Calculated properties

The Sb_Ge defect (10-fold site) in alpha-Ge2Mo (x_Sb = 12.5%) was studied in GGA-PBEsol, where its lattice constant a equals 6.484 Å, its lattice constant b equals 3.461 Å, its lattice constant c equals 8.575 Å, its mean distance from the doped site to its 10 nearest neighbours equals 2.883 Å and its change in volume per atom equals 3.626 %.

Measurements on LiBr (Fm-3m) find a = 5.49 Å (298 K). rock-salt LiBr (Fm-3m) was studied in GGA-PBEsol, where its lattice constant a equals 5.410 Å.